First-principles data

orthorhombic TmScPt [No. 62] by DFT-r2SCAN (remark: 4f moments left out) -> magnetic moment 0.0 μ_B/atom
monoclinic ThN2H2 [No. 11] by r2SCAN+rVV10 -> magnetic moment 0.0 μ_B/atom
monoclinic ZnWO4 [No. 13] by r2SCAN+D4 -> magnetic moment 0.0 μ_B/atom
rhombohedral Be2SiO4 [No. 148] by DFT-r2SCAN -> magnetic moment 0.0 μ_B/atom